Computed values

Crystal & Space group & Method & ΔH$_f$ [eV/atom] \\
\hline
WMoRuCo5 & C2 & PET-OMat-S (machine-learned potential) & -0.1 \\